DFT results

Compound, System, Theory, Remark, Result
the (101) surface of non-polar orthorhombic (Pbcn) Hf0.5Zr0.5O2, "with water at a chemical potential of -1.5 eV from a free molecule's energy at 0 K, lowest termination found", r2SCAN+rVV10, not checked against measurements, surface energy 1.79 J/m²; water coverage 0 H2O per nm²
the (001) surface of polar orthorhombic (Pca21) HfO2, "polar axis c, with water at a chemical potential of -1.5 eV from a free molecule's energy at 0 K, lowest termination found, mean of both sides, with H⁺ taken off on the polarization's positive face and H⁺ added on its negative one", r2SCAN+rVV10, this method missed its lab check, surface energy 1.66 J/m²